Relaxed structures from a DFT study of Mo substituting for Ni at the Σ5 (310)[001] symmetric tilt grain boundary in fluorite NiSi2

They can include metastable forms and reference structures, such as a clean host or a free molecule. Learned potentials proposed many of the starting structures, and made any amorphous part.

A slab (1 Mo, 55 Ni and 112 Si atoms), relaxed in r2SCAN with the first 26 atoms held:
168
Lattice="5.3861 8.5162 0 -5.3861 8.5162 0 0 0 37.64" pbc="T T F"
Ni -0.23 6.217 18.13
Ni -0.23 14.733 18.13
Si -4.056 10.479 18.212
Si 1.33 10.479 18.212
Si -1.439 10.577 18.234
Si 3.947 10.577 18.234
Si -1.525 4.531 19.101
Si -1.525 13.046 19.101
Si 1.354 4.805 19.171
Ni -2.628 8.946 19.198
Ni 2.758 8.946 19.198
Si 1.354 13.321 19.171
Ni -4.043 7.02 19.839
Si -1.496 6.996 19.829
Ni 1.343 7.019 19.839
Si 3.89 6.996 19.829
Si 0.082 2.97 19.974
Si 0.082 11.487 19.974
Ni -2.606 5.163 21.07
Ni 2.78 5.162 21.07
Si -3.947 8.991 21.174
Si 1.439 8.991 21.174
Si -1.452 9.127 21.224
Si 3.934 9.127 21.224
Ni 0.034 2.175 22.011
Ni 0.034 10.691 22.011
Si 2.55 12.69 6.534
Si 2.531 4.472 6.634
Si 1.428 2.453 7.295
Si 0.75 11.472 7.478
Si -0.947 3.186 7.633
Si 0.746 4.911 8.077
Si -0.943 13.112 8.06
Ni -0.06 1.05 8.188
Si 1.447 13.969 8.183
Si -4.031 7.887 8.852
Si 1.408 7.948 8.946
Si 3.829 7.932 8.88
Si -1.582 7.95 8.938
Ni -2.799 12.02 9.016
Ni 2.565 12.126 9.044
Si 1.13 10.299 9.577
Ni -0.059 6.311 9.729
Si -1.482 10.256 9.695
Ni -0.17 14.699 9.693
Si 3.948 10.429 9.794
Si -4.157 10.404 9.865
Si 1.224 4.523 10.58
Si -1.451 4.57 10.581
Si -1.457 12.985 10.595
Si 1.2 13.005 10.636
Ni -2.91 8.698 10.796
Ni 2.618 8.83 10.791
Si -1.466 7.04 11.419
Si 1.236 7.096 11.437
Si 3.937 7.068 11.406
Ni -0.123 11.233 11.433
Ni -0.106 2.842 11.52
Si -4.244 7.01 11.46
Ni -2.841 5.37 12.342
Ni 2.587 5.388 12.298
Si -1.493 9.602 12.331
Si -4.196 9.625 12.389
Si 1.226 9.618 12.379
Si 3.93 9.677 12.383
Si -1.49 3.679 13.149
Si 1.222 12.145 13.125
Si -1.474 12.158 13.106
Si 1.251 3.692 13.156
Ni -0.144 7.899 13.163
Ni -0.169 16.431 13.184
Si -1.511 6.245 14.02
Si 1.226 6.241 13.999
Si 3.878 6.245 14.022
Ni -2.808 10.503 14.043
Si 1.215 14.77 14.019
Ni 2.573 10.505 14.077
Ni -0.127 4.539 14.805
Ni -0.135 13.037 14.776
Si -4.182 8.796 14.866
Si -1.465 8.794 14.87
Si 1.203 8.794 14.861
Si 3.905 8.792 14.891
Si -1.452 2.863 15.707
Si 1.214 2.862 15.698
Ni -2.861 7.138 15.733
Ni 2.516 7.126 15.729
Si -1.455 11.368 15.703
Si 1.209 11.38 15.711
Ni -0.094 1.149 16.544
Si -1.498 5.411 16.484
Si 1.181 5.405 16.525
Ni -0.096 9.662 16.546
Si -1.499 13.916 16.477
Si 1.18 13.919 16.511
Ni -2.831 12.254 17.336
Ni 2.555 12.262 17.339
Si -1.475 7.994 17.392
Si 3.911 7.994 17.39
Si -4.133 7.941 17.604
Si 1.249 7.936 17.599
Si -4.004 6.655 22.087
Si 1.387 6.659 22.079
Si -1.307 6.678 22.174
Si 4.087 6.668 22.18
Si -1.336 3.994 22.705
Si 1.432 4 22.708
Si -1.333 12.507 22.7
Si 1.43 12.511 22.701
Ni -2.649 8.311 23.075
Ni 2.749 8.309 23.073
Ni 0.05 5.713 23.702
Si 1.384 10.023 23.736
Ni 0.052 14.212 23.718
Si -4.008 10.017 23.755
Si -1.293 10.029 23.762
Si 4.098 10.019 23.78
Si -4.014 7.404 24.641
Si 1.37 7.414 24.631
Ni -2.643 11.726 24.553
Ni 2.73 11.723 24.553
Si -1.272 7.427 24.659
Si 4.113 7.419 24.667
Si -1.296 4.858 25.379
Si 1.391 4.857 25.383
Ni 0.057 9.15 25.437
Si -1.285 13.37 25.411
Si 1.383 13.367 25.416
Ni 0.056 0.607 25.478
Si -1.309 2.319 26.261
Si 1.407 2.32 26.263
Ni -2.642 6.537 26.284
Ni 2.735 6.538 26.282
Si -1.316 10.834 26.279
Si 1.415 10.834 26.281
Ni 0.045 3.996 27.053
Si -1.328 8.282 27.095
Si 1.43 8.283 27.094
Ni 0.047 12.503 27.109
Si -3.996 8.244 27.162
Si 4.096 8.243 27.164
Ni -2.672 9.932 27.919
Ni 2.778 9.933 27.922
Si -1.349 14.249 27.943
Si 1.446 14.248 27.946
Si -1.267 5.685 27.966
Si 1.363 5.683 27.964
Ni 0.05 7.419 28.625
Si 1.382 3.159 28.844
Ni 0.048 15.937 28.791
Si -1.282 3.162 28.851
Si -1.474 11.593 28.903
Si 1.574 11.595 28.897
Ni -2.556 4.907 29.611
Ni 2.653 4.907 29.608
Si -1.253 9.067 29.682
Si 1.357 9.061 29.675
Mo 0.049 13.36 29.75
Si -3.991 9.09 29.772
Si 4.09 9.093 29.784
Ni 0.056 10.754 30.302
Ni 0.053 2.243 30.351
Si -1.173 6.562 30.488
Si 1.268 6.56 30.493
Si -3.907 6.562 30.695
Si 4 6.561 30.687
Ni -2.567 8.183 31.203
Ni 2.662 8.181 31.208

A slab (56 Ni and 112 Si atoms), relaxed in r2SCAN with the first 26 atoms held:
168
Lattice="5.3861 8.5162 0 -5.3861 8.5162 0 0 0 37.64" pbc="T T F"
Ni -0.23 6.217 18.13
Ni -0.23 14.733 18.13
Si -4.056 10.479 18.212
Si 1.33 10.479 18.212
Si -1.439 10.577 18.234
Si 3.947 10.577 18.234
Si -1.525 4.531 19.101
Si -1.525 13.046 19.101
Si 1.354 4.805 19.171
Ni -2.628 8.946 19.198
Ni 2.758 8.946 19.198
Si 1.354 13.321 19.171
Ni -4.043 7.02 19.839
Si -1.496 6.996 19.829
Ni 1.343 7.019 19.839
Si 3.89 6.996 19.829
Si 0.082 2.97 19.974
Si 0.082 11.487 19.974
Ni -2.606 5.163 21.07
Ni 2.78 5.162 21.07
Si -3.947 8.991 21.174
Si 1.439 8.991 21.174
Si -1.452 9.127 21.224
Si 3.934 9.127 21.224
Ni 0.034 2.175 22.011
Ni 0.034 10.691 22.011
Si 2.551 12.694 6.534
Si 2.533 4.476 6.634
Si 1.43 2.457 7.295
Si 0.752 11.475 7.478
Si -0.946 3.19 7.633
Si 0.747 4.915 8.077
Si -0.94 13.116 8.059
Ni -0.059 1.054 8.187
Si 1.449 13.972 8.183
Si -4.029 7.89 8.851
Si 3.83 7.936 8.88
Si -1.581 7.953 8.938
Si 1.409 7.951 8.945
Ni -2.797 12.024 9.016
Ni 2.566 12.13 9.043
Si 1.132 10.302 9.577
Ni -0.057 6.314 9.728
Si -1.481 10.259 9.695
Ni -0.169 14.703 9.693
Si 3.949 10.432 9.793
Si -4.155 10.408 9.864
Si 1.225 4.526 10.58
Si -1.45 4.573 10.581
Si -1.455 12.989 10.595
Si 1.201 13.008 10.636
Ni -2.908 8.701 10.796
Ni 2.619 8.833 10.79
Si -1.465 7.042 11.418
Si 1.238 7.099 11.436
Si 3.938 7.071 11.406
Ni -0.122 11.236 11.433
Ni -0.104 2.845 11.52
Si -4.243 7.013 11.46
Ni -2.84 5.372 12.341
Ni 2.589 5.391 12.298
Si -1.491 9.605 12.33
Si -4.195 9.627 12.388
Si 1.227 9.62 12.379
Si 3.931 9.679 12.382
Si -1.489 3.681 13.148
Si 1.223 12.147 13.125
Si -1.473 12.16 13.106
Si 1.252 3.694 13.156
Ni -0.143 7.901 13.162
Ni -0.168 16.434 13.184
Si -1.51 6.246 14.02
Si 1.226 6.243 13.999
Si 3.879 6.247 14.022
Ni -2.807 10.505 14.043
Si 1.215 14.771 14.019
Ni 2.574 10.507 14.076
Ni -0.127 4.541 14.804
Ni -0.134 13.038 14.776
Si -4.181 8.798 14.865
Si -1.464 8.795 14.87
Si 1.204 8.796 14.861
Si 3.906 8.793 14.89
Si -1.451 2.864 15.707
Si 1.215 2.863 15.698
Ni -2.86 7.139 15.733
Ni 2.517 7.127 15.73
Si -1.454 11.369 15.703
Si 1.209 11.381 15.711
Ni -0.094 1.151 16.544
Si -1.497 5.411 16.484
Si 1.181 5.406 16.525
Ni -0.095 9.663 16.546
Si -1.498 13.917 16.476
Si 1.181 13.92 16.511
Ni -2.83 12.254 17.335
Ni 2.555 12.262 17.339
Si -1.474 7.994 17.392
Si 3.911 7.995 17.39
Si -4.133 7.941 17.604
Si 1.249 7.936 17.6
Si -4.004 6.655 22.085
Si 1.388 6.658 22.08
Si -1.308 6.677 22.174
Si 4.087 6.671 22.179
Si -1.335 3.993 22.704
Si 1.43 3.999 22.706
Si -1.338 12.507 22.709
Si 1.433 12.512 22.708
Ni -2.65 8.312 23.072
Ni 2.747 8.311 23.07
Ni 0.05 5.704 23.692
Si 1.389 10.027 23.74
Ni 0.051 14.216 23.72
Si -4.009 10.017 23.757
Si -1.301 10.032 23.764
Si 4.098 10.02 23.779
Si -4.011 7.404 24.639
Si 1.362 7.41 24.622
Ni -2.66 11.724 24.565
Ni 2.744 11.723 24.563
Si -1.266 7.424 24.652
Si 4.108 7.418 24.665
Si -1.277 4.855 25.386
Si 1.37 4.855 25.393
Ni 0.055 9.147 25.432
Si -1.296 13.367 25.401
Si 1.391 13.365 25.406
Ni 0.055 0.608 25.474
Si -1.303 2.322 26.283
Si 1.399 2.322 26.284
Ni -2.62 6.532 26.265
Ni 2.711 6.534 26.262
Si -1.321 10.822 26.277
Si 1.418 10.822 26.276
Ni 0.044 4.009 27.108
Si -3.977 8.231 27.133
Si 4.074 8.232 27.133
Si -1.314 8.27 27.101
Si 1.413 8.271 27.1
Ni 0.046 12.486 27.089
Ni -2.667 9.914 27.916
Ni 2.77 9.917 27.917
Si -1.356 14.218 27.908
Si 1.448 14.218 27.91
Si -1.302 5.684 28.006
Si 1.394 5.682 28
Ni 0.048 7.423 28.661
Ni 0.045 15.859 28.701
Si -1.33 3.172 28.899
Si 1.425 3.168 28.893
Si -1.43 11.597 28.877
Si 1.524 11.597 28.872
Ni 0.047 13.332 29.537
Ni -2.677 4.912 29.639
Ni 2.768 4.911 29.633
Si -3.994 9.019 29.726
Si 4.09 9.023 29.73
Si -1.281 9.074 29.737
Si 1.378 9.074 29.731
Ni 0.05 2.173 30.304
Ni 0.049 10.794 30.299
Si -1.166 6.511 30.49
Si 1.269 6.511 30.492
Si -1.175 15.042 30.642
Si 1.258 15.041 30.646
Ni -2.62 8.045 31.174
Ni 2.713 8.054 31.177

A slab (56 Ni and 112 Si atoms), relaxed in r2SCAN with the first 26 atoms held:
168
Lattice="5.3861 8.5162 0 -5.3861 8.5162 0 0 0 37.64" pbc="T T F"
Ni -0.23 6.217 18.13
Ni -0.23 14.733 18.13
Si -4.056 10.479 18.212
Si 1.33 10.479 18.212
Si -1.439 10.577 18.234
Si 3.947 10.577 18.234
Si -1.525 4.531 19.101
Si -1.525 13.046 19.101
Si 1.354 4.805 19.171
Ni -2.628 8.946 19.198
Ni 2.758 8.946 19.198
Si 1.354 13.321 19.171
Ni -4.043 7.02 19.839
Si -1.496 6.996 19.829
Ni 1.343 7.019 19.839
Si 3.89 6.996 19.829
Si 0.082 2.97 19.974
Si 0.082 11.487 19.974
Ni -2.606 5.163 21.07
Ni 2.78 5.162 21.07
Si -3.947 8.991 21.174
Si 1.439 8.991 21.174
Si -1.452 9.127 21.224
Si 3.934 9.127 21.224
Ni 0.034 2.175 22.011
Ni 0.034 10.691 22.011
Si 2.556 4.209 6.508
Si 2.556 12.725 6.508
Si 1.26 2.431 7.277
Si 1.26 10.947 7.277
Si -0.973 3.221 7.651
Si -0.973 11.737 7.651
Si 0.851 4.914 8.06
Si 0.851 13.43 8.06
Ni -0.113 0.995 8.221
Ni -0.113 9.511 8.222
Si -4.032 7.879 8.912
Si -1.597 7.871 8.909
Si 1.354 7.878 8.912
Si 3.789 7.871 8.909
Ni -2.832 12.038 9.004
Ni 2.554 12.039 9.004
Ni -0.074 6.219 9.739
Ni -0.074 14.736 9.739
Si -4.156 10.374 9.835
Si -1.476 10.366 9.806
Si 1.231 10.374 9.835
Si 3.91 10.366 9.806
Si -1.466 4.525 10.549
Si -1.466 13.041 10.549
Si 1.226 4.483 10.595
Si 1.226 12.999 10.595
Ni -2.822 8.769 10.792
Ni 2.564 8.769 10.792
Si -1.447 7.043 11.401
Si 3.939 7.043 11.401
Si -4.186 7.051 11.442
Si 1.2 7.051 11.442
Ni -0.12 2.787 11.505
Ni -0.12 11.303 11.506
Ni -2.819 5.379 12.317
Ni 2.568 5.379 12.317
Si -4.179 9.618 12.387
Si -1.466 9.634 12.375
Si 1.207 9.617 12.387
Si 3.92 9.634 12.375
Si -1.483 3.672 13.129
Si 1.235 3.669 13.149
Si -1.483 12.188 13.129
Ni -0.15 7.904 13.174
Si 1.235 12.186 13.15
Ni -0.15 16.42 13.174
Si -1.508 6.243 14.021
Si 1.223 6.242 14.004
Si 3.878 6.243 14.021
Si 1.223 14.758 14.004
Ni -2.814 10.507 14.057
Ni 2.571 10.507 14.058
Ni -0.132 4.533 14.799
Ni -0.132 13.05 14.801
Si -4.181 8.796 14.866
Si -1.473 8.793 14.881
Si 1.205 8.796 14.866
Si 3.913 8.793 14.881
Si -1.454 2.858 15.702
Si 1.209 2.863 15.707
Ni -2.865 7.133 15.729
Ni 2.521 7.133 15.729
Si -1.454 11.374 15.702
Si 1.209 11.379 15.707
Ni -0.097 1.148 16.544
Si -1.498 5.408 16.482
Si 1.181 5.405 16.519
Ni -0.098 9.664 16.544
Si -1.499 13.925 16.483
Si 1.182 13.921 16.52
Ni -2.83 12.258 17.335
Ni 2.556 12.258 17.335
Si -1.474 7.993 17.392
Si 3.911 7.994 17.392
Si -4.136 7.939 17.602
Si 1.25 7.939 17.601
Si -3.996 6.66 22.084
Si 1.384 6.662 22.076
Si -1.308 6.683 22.172
Si 4.072 6.677 22.179
Si -1.34 3.991 22.706
Si 1.434 3.994 22.717
Si -1.334 12.499 22.717
Si 1.427 12.504 22.708
Ni -2.632 8.313 23.081
Ni 2.723 8.315 23.075
Ni 0.047 5.716 23.683
Si -3.999 10.021 23.741
Ni 0.053 14.218 23.692
Si -1.276 10.022 23.793
Si 1.357 10.016 23.771
Si 4.088 10.022 23.762
Si -4.016 7.397 24.631
Si 1.361 7.413 24.65
Si 4.115 7.416 24.646
Ni -2.638 11.705 24.586
Ni 2.723 11.706 24.563
Si -1.278 7.422 24.691
Si -1.309 4.869 25.349
Ni 0.056 0.617 25.424
Si 1.392 4.868 25.355
Si -1.269 13.354 25.388
Si 1.373 13.351 25.39
Ni 0.045 9.148 25.526
Si -1.306 2.317 26.262
Si 1.395 2.311 26.282
Ni -2.674 6.509 26.288
Ni 2.762 6.519 26.257
Si 1.454 10.817 26.342
Si -1.362 10.81 26.368
Ni 0.031 4.045 27.021
Si -4.01 8.225 27.109
Si 4.084 8.243 27.098
Si 1.465 8.27 27.147
Ni 0.064 12.486 27.102
Si -1.365 8.26 27.177
Si 1.406 5.684 27.912
Si -1.308 5.683 27.951
Ni -2.766 9.892 28.03
Ni 2.845 9.927 28.004
Si -1.277 14.184 27.958
Si 1.371 14.186 28.005
Ni 0.078 7.368 28.653
Ni 0.015 15.918 28.692
Si 1.417 3.275 28.817
Si -1.317 3.261 28.874
Si -1.336 11.625 28.88
Si 1.443 11.643 28.939
Ni 0.116 1.568 29.195
Ni 2.755 4.86 29.552
Ni -2.648 4.909 29.662
Si 1.413 8.953 29.794
Si -1.322 8.848 29.882
Si -3.833 8.715 29.99
Si 3.949 8.85 29.988
Ni 0.013 10.588 30.275
Si -0.973 6.262 30.46
Si 1.308 6.338 30.473
Si 1.083 14.808 30.53
Si -1.245 14.912 30.51
Ni -2.586 7.464 31.208
Ni 2.626 7.85 31.325
